Calculations on TiSn2O4 [Pbam, no. 55] with r²SCAN+rVV10 yield a density of 5.49 g/cm³ and a cohesive energy of 5.58 eV/atom.

With rev-vdW-DF2, we obtain for palladium dioxide [Pnnm, no. 58] a density of 7.23 g/cm³ and an energy above competing phases of -29 meV/atom. In the lab, PdO2 (rutile, P42/mnm) shows a density of 7.44 g/cm³ (powder, pycnometric).

Calculations on Hg2Ta3Se6 [P3m1, no. 156] with DFT-PBEsol yield a density of 9.39 g/cm³, an energy above competing phases of 28 meV/atom and a states at Fermi level of 0.75 per eV per atom.

With DFT-r2SCAN, we obtain for CaAg3 [P63/mmc, no. 194] a density of 7.26 g/cm³, an energy above competing phases of 60 meV/atom, a cohesive energy of 2.85 eV/atom and a states at Fermi level of 0.34 per eV per atom.

Calculations on MgBe3Se4 [I-42m, no. 121] with DFT-r2SCAN yield a density of 3.96 g/cm³, an energy above competing phases of 55 meV/atom and a cohesive energy of 3.92 eV/atom.

Calculations on NaTaSi2O7 [Pc] with DFT-r2SCAN yield a density of 4.13 g/cm³ and a cohesive energy of 6.43 eV/atom.

Calculations on NiMn4N5 [I4/mmm, no. 139] with DFT-r2SCAN yield a density of 6.40 g/cm³, a cohesive energy of 4.56 eV/atom and a states at Fermi level of 0.215 per eV per atom.

With r²SCAN+rVV10, we obtain for K3In13As10 [R3m, no. 160] a density of 5.17 g/cm³, an energy above competing phases of 71 meV/atom and a cohesive energy of 2.93 eV/atom.

Calculations on pyrochlore gadolinium pyrogermanate with DFT-r2SCAN yield a density of 7.58 g/cm³, an energy above competing phases of 10 meV/atom and a cohesive energy of 6.02 eV/atom. When Gd2Ge2O7 (phase not stated) is measured, the density is 6.7 g/cm³.

With r²SCAN+rVV10, we obtain for SrZnSb2 [Pnma] a density of 5.97 g/cm³, an energy above competing phases of -13 meV/atom, a cohesive energy of 3.00 eV/atom and a states at Fermi level of 0.05 per eV per atom.

With optB86b-vdW, we obtain for tantalum triselenide [P21/m, no. 11] a density of 7.87 g/cm³, an energy above competing phases of 30 meV/atom and a states at Fermi level of 0.25 per eV per atom.

With DFT-r2SCAN, we obtain for Cu12Al17 [I-43m, no. 217] a density of 5.11 g/cm³, an energy above competing phases of 121 meV/atom, a cohesive energy of 3.82 eV/atom and a states at Fermi level of 0.33 per eV per atom.

With r²SCAN+rVV10, we obtain for arsenic trisulfide [Ia-3, no. 206] a density of 3.36 g/cm³ and a cohesive energy of 3.15 eV/atom. Experiment gives As2S3 (orpiment, P21/c) a density of 3.48 g/cm³. Experiment gives As2S3 (phase not stated) a cohesive energy of 3.32 eV per atom (heats of formation).

With DFT-r2SCAN, we obtain for AlSnNbO6 [P42nm] a density of 5.68 g/cm³, an energy above competing phases of 51 meV/atom and a cohesive energy of 5.98 eV/atom.

With DFT-r2SCAN, we obtain for vanadium dioxide [Pbcn, no. 60] a density of 4.74 g/cm³, an energy above competing phases of 9 meV/atom, a cohesive energy of 6.08 eV/atom and a states at Fermi level of 0.14 per eV per atom. In the lab, VO2 (P21/c) shows a density of 4.65 g/cm³ (specific gravity) and a cohesive energy of 5.96 eV per atom (heats of formation).

Calculations on ordered Hf0.5Ti2.5Te [P-4m2, no. 115] with r²SCAN+rVV10 yield a density of 7.75 g/cm³, an energy above competing phases of 107 meV/atom, a cohesive energy of 4.87 eV/atom and a states at Fermi level of 1.19 per eV per atom.